Calculated properties

formula & symmetry & system & method & remark & result \\
\hline
Zr2Mo2CN & No. 10 & - & HSE & - & DOS near EF (about ±0.2 eV) 0.343 states/eV per atom \\
ZrNb2Mo3 & No. 123 & lattice parameters set to TiNb2Mo3 values & GGA-PBEsol & - & DOS near EF (about ±0.2 eV) 0.874 states/eV per atom; direction-averaged Drude plasma frequency 7.971 eV; Drude ħω_p (ab-plane component) 8.191 eV; intraband plasma frequency ωp (E ∥ c) 7.511 eV; ρ0λ averaged over transport directions 6.017 10⁻¹⁶ Ω m²; ρλ perpendicular to the c-axis 5.731 10⁻¹⁶ Ω m² \\
Mn2FeAl & No. 123 & lattice parameters set to Mn2FeGa values & HSE & doubtful: it relaxed to a cell whose proportions differ from the given one's by over 8% & DOS near EF (about ±0.2 eV) 0.309 states/eV per atom; spin polarization near EF -10.85 %; largest on-site spin moment 4.091 Bohr magnetons \\
Ba2CoAuN & No. 123 & external pressure of 1.5 GPa & GGA-PBEsol & - & DOS near EF (about ±0.2 eV) 0.444 states/eV per atom \\
InAl4N3As2 & No. 160 & lattice parameters set to InGa4N3As2 values & GGA-PBEsol & - & DOS near EF (about ±0.2 eV) 0.144 states/eV per atom \\
MgNb2Ru3 & P4/mmm & - & HSE & doubtful: the average over energy may be far from the value at the Fermi level itself, and can even change the other way & DOS near EF (about ±0.2 eV) 0.158 states/eV per atom \\
YRhIn2 & Cmcm & +1.6% biaxial strain in the (100) plane & DFT-LDA & - & DOS near EF (about ±0.2 eV) 0.580 states/eV per atom; strain energy 2.763 meV per atom; average in-plane normal stress (+ tensile, − compressive) 1.214 GPa \\
Sn2Ge5C & No. 35 & ε_biax = -0.8% in the (100) plane & SOGGA & - & DOS near EF (about ±0.2 eV) 0.143 states/eV per atom; strain energy 1.149 meV per atom; average in-plane normal stress (+ tensile, − compressive) -1.041 GPa \\
Nb2Ti2CN2 & No. 44 & lattice parameters set to Nb2Mo2CN2 values & HSE & - & DOS near EF (about ±0.2 eV) 0.340 states/eV per atom \\
LiMoOsAl & No. 216 & ε_biax = -2.4% in the (001) plane & r²SCAN & - & DOS near EF (about ±0.2 eV) 0.096 states/eV per atom; strain energy 13.57 meV per atom; average in-plane normal stress (+ tensile, − compressive) -6.530 GPa \\
La2ScAg3 & No. 123 & - & HSEsol & - & DOS near EF (about ±0.2 eV) 0.701 states/eV per atom; polycrystalline shear modulus in the Voigt-Reuss-Hill approximation 21.94 GPa; polycrystalline Young's modulus (Hill) 58.93 GPa; elastic stiffness coefficient c11 72.74 GPa; elastic stiffness coefficient c12 49.07 GPa; elastic stiffness coefficient c13 59.07 GPa \\
fluorite-type purple plague & - & ε_biax = -1% in the (111) plane & HSEsol+SOC & - & DOS near EF (about ±0.2 eV) 0.251 states/eV per atom; Fermi velocity averaged over the Fermi surface 11.63 10⁵ m/s; strain energy 1.375 meV per atom; average in-plane normal stress (+ tensile, − compressive) -1.585 GPa \\